First-principles data

rock-salt TlI / an optimally tuned hybrid (PBE-based) / tuned share of exact exchange at short range: 41.1 % / spread of the Wannier function that it's tuned on: 5.21 Å²
Tl2HgSnS4 (No. 121) / an optimally tuned hybrid (PBE-based) / tuned share of exact exchange at short range: 21.9 % / spread of the Wannier function that it's tuned on: 2.73 Å²
KAgThS3 (Cmcm) / an optimally tuned hybrid (PBE-based) / tuned share of exact exchange at short range: 31.6 % / spread of the Wannier function that it's tuned on: 2.38 Å²
Hg2SiO4 (No. 86) / an optimally tuned hybrid (PBE-based) / tuned share of exact exchange at short range: 30.0 % / spread of the Wannier function that it's tuned on: 0.95 Å²
LaZnNTe (No. 186) / an optimally tuned hybrid (PBE-based) / tuned share of exact exchange at short range: 14.0 % / spread of the Wannier function that it's tuned on: 2.53 Å²
vacancy-ordered double perovskite Cs2TiBr6 / an optimally tuned hybrid (PBE-based) / tuned share of exact exchange at short range: 41.2 % / spread of the Wannier function that it's tuned on: 7.09 Å²
Cu3PS4 (I-42m) / an optimally tuned hybrid (PBE-based) / tuned share of exact exchange at short range: 25.2 % / spread of the Wannier function that it's tuned on: 2.65 Å²
SnO2 (No. 44) / an optimally tuned hybrid (PBE-based) / tuned share of exact exchange at short range: 25.4 % / spread of the Wannier function that it's tuned on: 0.86 Å²
Ag6Al2Ge2O9 (No. 1) / an optimally tuned hybrid (PBE-based) / tuned share of exact exchange at short range: 27.8 % / spread of the Wannier function that it's tuned on: 3.90 Å²
BaCd2P2 (No. 164) / an optimally tuned hybrid (PBE-based) / tuned share of exact exchange at short range: 18.7 % / spread of the Wannier function that it's tuned on: 4.05 Å²
CaAl2Te4 (No. 97) / an optimally tuned hybrid (PBE-based) / tuned share of exact exchange at short range: 35.4 % / spread of the Wannier function that it's tuned on: 3.03 Å²
YAlTeO6 (No. 149) / an optimally tuned hybrid (PBE-based) / tuned share of exact exchange at short range: 29.1 % / spread of the Wannier function that it's tuned on: 0.88 Å²
defect chalcopyrite CdGa2S4 / an optimally tuned hybrid (PBE-based) / tuned share of exact exchange at short range: 29.0 % / spread of the Wannier function that it's tuned on: 2.45 Å²
TlTeF5 (No. 1) / an optimally tuned hybrid (PBE-based) / tuned share of exact exchange at short range: 64.0 % / spread of the Wannier function that it's tuned on: 1.84 Å²
Rb2CuTaS4 (F222) / an optimally tuned hybrid (PBE-based) / tuned share of exact exchange at short range: 28.7 % / spread of the Wannier function that it's tuned on: 2.27 Å²
RbLi3TiS4 (R3m) / an optimally tuned hybrid (PBE-based) / tuned share of exact exchange at short range: 34.5 % / spread of the Wannier function that it's tuned on: 2.03 Å²
MgIn2Se4 (No. 111) / an optimally tuned hybrid (PBE-based) / tuned share of exact exchange at short range: 33.3 % / spread of the Wannier function that it's tuned on: 2.18 Å²
Tl2HgO2 (C2/m) / an optimally tuned hybrid (PBE-based) / tuned share of exact exchange at short range: 15.6 % / spread of the Wannier function that it's tuned on: 1.65 Å²
LiAlTe2 (No. 9) / an optimally tuned hybrid (PBE-based) / tuned share of exact exchange at short range: 41.9 % / spread of the Wannier function that it's tuned on: 2.72 Å²
CsCaCl3 (No. 167) / an optimally tuned hybrid (PBE-based) / tuned share of exact exchange at short range: 49.1 % / spread of the Wannier function that it's tuned on: 1.72 Å²
GeSiO4 (No. 82) / an optimally tuned hybrid (PBE-based) / tuned share of exact exchange at short range: 35.6 % / spread of the Wannier function that it's tuned on: 1.35 Å²
BaGeH3 (No. 12) / an optimally tuned hybrid (PBE-based) / tuned share of exact exchange at short range: 32.4 % / spread of the Wannier function that it's tuned on: 3.53 Å²
Sr2ZrTiO6 (No. 225) / an optimally tuned hybrid (PBE-based) / tuned share of exact exchange at short range: 24.3 % / spread of the Wannier function that it's tuned on: 1.21 Å²
LaScSe3 (No. 62) / an optimally tuned hybrid (PBE-based) / tuned share of exact exchange at short range: 32.2 % / spread of the Wannier function that it's tuned on: 2.68 Å²